Computed values

- magnesium oxide, defect pair of a Li-on-Mg substitution and a Li-on-Mg substitution, charge -1, spin 1/2, about C2v symmetry, nucleus: Li with 5 O at 2.02 to 2.19 Å, part of the defect, 2.33 Å from the atom with the most spin, mean of 2 alike: r2SCAN on HSE06 geometries (remark: HSE06, which gave the structure, may spread the hole too far) isotropic ⁷Li hyperfine coupling a -3.16 MHz, axial ⁷Li hyperfine coupling b (A∥ = a + 2b) 1.23 MHz, quadrupole coupling eQVzz/h of ⁷Li -0.03 MHz, net spin on the atom (in its Voronoi cell) -0.001 electrons
- gallium nitride, defect pair of a Li-on-Ga substitution and a Mn-on-Ga substitution, charge +1, spin 1/2, about Cs symmetry, nucleus: Li with 3 N at 1.93 to 2.11 Å, part of the defect, 3.01 Å from the atom with the most spin: hybrid DFT (HSE06) (remark: the ground state is unsure; may not be the lowest state of this charge; may be spin-contaminated) isotropic ⁷Li hyperfine coupling a 8.84 MHz, axial ⁷Li hyperfine coupling b (A∥ = a + 2b) -2.61 MHz, quadrupole coupling eQVzz/h of ⁷Li 0.35 MHz, field-gradient asymmetry η 0.89, net spin on the atom (in its Voronoi cell) -0.020 electrons, net s spin on the atom (in its PAW sphere) 0.001 electrons
- zinc oxide, defect pair of a Li-on-Zn substitution and a Mg-on-Zn substitution, charge 0, spin 1/2, about Cs symmetry, nucleus: Li with 3 O at 1.88 to 1.89 Å, part of the defect, 2.5 Å from the atom with the most spin: PBEsol on HSE06 geometries (remark: another electronic state than HSE06's) isotropic ⁷Li hyperfine coupling a -1.05 MHz, axial ⁷Li hyperfine coupling b (A∥ = a + 2b) 0.52 MHz, quadrupole coupling eQVzz/h of ⁷Li -0.27 MHz, net spin on the atom (in its Voronoi cell) 0.001 electrons
- β-gallium(III) oxide (C2/m, no. 12), defect pair of a Cl-on-O substitution and a Li-on-Ga substitution, charge 0, spin 1/2, on the Ga site with 4 O at a mean 1.84 Å and the O site with 3 Ga at a mean 1.91 Å, about C1 symmetry, nucleus: Li with 3 O at 1.78 to 1.88 Å and 1 Cl at 2.27 Å, part of the defect, 1.88 Å from the atom with the most spin: hybrid DFT (HSE06) isotropic ⁷Li hyperfine coupling a -3.60 MHz, axial ⁷Li hyperfine coupling b (A∥ = a + 2b) 2.97 MHz, net spin on the atom (in its Voronoi cell) -0.005 electrons, net p spin on the atom (in its PAW sphere) -0.001 electrons
- aluminum nitride, defect pair of a Ga-on-Al substitution and a Li-on-Al substitution, charge +1, spin 3/2, about Cs symmetry, nucleus: Li with 4 N at 2.01 to 2.10 Å, part of the defect, 2.09 Å from the atom with the most spin: r2SCAN on HSE06 geometries isotropic ⁷Li hyperfine coupling a -8.04 MHz, axial ⁷Li hyperfine coupling b (A∥ = a + 2b) -0.91 MHz, quadrupole coupling eQVzz/h of ⁷Li 0.09 MHz, net spin on the atom (in its Voronoi cell) 0.115 electrons
- quartz (silica) (P3₂21, no. 154), defect pair of a Ga-on-Si substitution and a Li interstitial defect, charge +1, spin 1/2, about C1 symmetry, nucleus: Li with 4 O at 1.93 to 2.00 Å, 1 Si at 2.59 Å and 1 Ga at 2.63 Å, part of the defect, 3.97 Å from the atom with the most spin: r2SCAN on HSE06 geometries (remark: HSE06, which gave the structure, may spread the hole too far) isotropic ⁷Li hyperfine coupling a -0.33 MHz, axial ⁷Li hyperfine coupling b (A∥ = a + 2b) 0.35 MHz, quadrupole coupling eQVzz/h of ⁷Li -0.11 MHz, net spin on the atom (in its Voronoi cell) 0.000 electrons
- baddeleyite-type hafnia, defect pair of a Ti-on-Hf substitution and a Li interstitial defect, charge -1, spin 1, about C1 symmetry, nucleus: Li with 5 O at 1.88 to 2.14 Å, 1 Ti at 2.31 Å and 1 Hf at 2.67 Å, part of the defect, 2.31 Å from the atom with the most spin: PBEsol on HSE06 geometries isotropic ⁷Li hyperfine coupling a 9.28 MHz, axial ⁷Li hyperfine coupling b (A∥ = a + 2b) 2.40 MHz, quadrupole coupling eQVzz/h of ⁷Li -0.22 MHz, net spin on the atom (in its Voronoi cell) 0.049 electrons
- IGZO (P2/m, no. 10), defect pair of a Li-on-Zn substitution and a W-on-In substitution, Ga and Zn ordered in rows, charge 0, spin 1, on the In site with 6 O at a mean 2.19 Å, about C1 symmetry, nucleus: Li with 4 O at 1.96 to 2.05 Å, part of the defect, 3.51 Å from the atom with the most spin: r2SCAN on HSE06 geometries (remark: sensitive to the k-mesh) isotropic ⁷Li hyperfine coupling a 0.16 MHz, axial ⁷Li hyperfine coupling b (A∥ = a + 2b) 0.66 MHz, quadrupole coupling eQVzz/h of ⁷Li -0.08 MHz, net spin on the atom (in its Voronoi cell) 0.001 electrons